Calculated properties

* Au<sub>2</sub>CdO<sub>4</sub> (I4<sub>1</sub>/a, #88): MACE-MPA-0 (machine-learned potential) elastic constant C44 39.66 GPa, highest zone-centre vibration of the computed cell 568.0 cm⁻¹, Poisson's ratio (Hill average) 0.334, longitudinal speed of sound in a polycrystal 3.899 km/s, transverse speed of sound in a polycrystal 1.946 km/s, elastic Debye temperature 273.4 K
* Lu<sub>2</sub>C<sub>3</sub>N<sub>6</sub> (R32, #155): HSE elastic constant C44 29.61 GPa, Poisson's ratio (Hill average) 0.359, longitudinal speed of sound in a polycrystal 5.322 km/s, transverse speed of sound in a polycrystal 2.497 km/s, elastic Debye temperature 336.0 K
* SrMg<sub>2</sub>PtGa (I4mm, #107): SevenNet-0 (machine-learned potential) elastic constant C44 11.12 GPa, Poisson's ratio (Hill average) 0.369, longitudinal speed of sound in a polycrystal 3.135 km/s, transverse speed of sound in a polycrystal 1.430 km/s, elastic Debye temperature 167.1 K
* Pb4CdS5 (I4): PET-OMat-S (machine-learned potential) elastic constant C44 14.99 GPa, Poisson's ratio (Hill average) 0.307, longitudinal speed of sound in a polycrystal 3.233 km/s, transverse speed of sound in a polycrystal 1.707 km/s, elastic Debye temperature 191.7 K
* Fe<sub>4</sub>RhPd<sub>4</sub> (I4/mmm, #139): PET-OMat-S (machine-learned potential) elastic constant C44 79.41 GPa, Poisson's ratio (Hill average) 0.335, longitudinal speed of sound in a polycrystal 4.832 km/s, transverse speed of sound in a polycrystal 2.405 km/s, elastic Debye temperature 333.8 K
* L21 TiPd<sub>2</sub>In: GGA-PBEsol elastic constant C44 70.37 GPa, Poisson's ratio (Hill average) 0.411
* YRh<sub>4</sub>Ge<sub>2</sub> (P4<sub>2</sub>/mnm, #136): PET-OMAD-S (machine-learned potential) elastic constant C44 67.76 GPa, Poisson's ratio (Hill average) 0.352
* Pt<sub>3</sub>Pd (P6<sub>3</sub>/mmc, #194): MACE-MPA-0 (machine-learned potential) elastic constant C44 27.44 GPa, Poisson's ratio (Hill average) 0.416, longitudinal speed of sound in a polycrystal 3.731 km/s, transverse speed of sound in a polycrystal 1.416 km/s, elastic Debye temperature 191.0 K
* MgCo<sub>5</sub>Ga<sub>4</sub> (P4/mmm, #123): MACE-MPA-0 (machine-learned potential) elastic constant C44 97.89 GPa, Poisson's ratio (Hill average) 0.295, longitudinal speed of sound in a polycrystal 5.566 km/s, transverse speed of sound in a polycrystal 2.999 km/s, elastic Debye temperature 431.5 K
* HfTi<sub>7</sub>Al<sub>2</sub>N<sub>6</sub> (P3m1, #156): MACE-MPA-0 (machine-learned potential) elastic constant C44 148.6 GPa, Poisson's ratio (Hill average) 0.232
* CdPbP<sub>2</sub> (I-42d, #122): GGA-PBEsol elastic constant C44 34.35 GPa, highest zone-centre vibration of the computed cell 306.6 cm⁻¹, Poisson's ratio (Hill average) 0.308, longitudinal speed of sound in a polycrystal 3.892 km/s, transverse speed of sound in a polycrystal 2.049 km/s, elastic Debye temperature 228.6 K
* YScSe<sub>2</sub> (P-3m1, #164): PET-OMat-S (machine-learned potential) elastic constant C44 67.29 GPa, Poisson's ratio (Hill average) 0.279, longitudinal speed of sound in a polycrystal 5.013 km/s, transverse speed of sound in a polycrystal 2.775 km/s, elastic Debye temperature 324.7 K
* Sn<sub>2</sub>Ge<sub>3</sub>C (P3m1, #156): MACE-MPA-0 (machine-learned potential) elastic constant C44 21.30 GPa, Poisson's ratio (Hill average) 0.336, Vickers hardness (empirical estimate) 3.451 GPa, longitudinal speed of sound in a polycrystal 4.023 km/s, transverse speed of sound in a polycrystal 2.002 km/s, elastic Debye temperature 236.3 K
* InAl<sub>2</sub>NAs<sub>2</sub> (P3m1, #156): GGA-PBEsol elastic constant C44 31.56 GPa, Poisson's ratio (Hill average) 0.302, Vickers hardness (empirical estimate) 5.683 GPa, longitudinal speed of sound in a polycrystal 5.374 km/s, transverse speed of sound in a polycrystal 2.862 km/s, elastic Debye temperature 350.5 K
* TaNb<sub>6</sub>C<sub>2</sub>N<sub>5</sub> (P-6m2, #187): SevenNet-0 (machine-learned potential) elastic constant C44 108.4 GPa, Poisson's ratio (Hill average) 0.296
* Cd<sub>2</sub>BiSbO<sub>6</sub> (R3, #146): SevenNet-l3i5 (machine-learned potential) elastic constant C44 30.05 GPa, highest zone-centre vibration of the computed cell 624.6 cm⁻¹, energy of mixing from CdBiO3 and CdSbO3 in the R3 structure -125.4 meV/atom, Poisson's ratio (Hill average) 0.345, longitudinal speed of sound in a polycrystal 4.474 km/s, transverse speed of sound in a polycrystal 2.179 km/s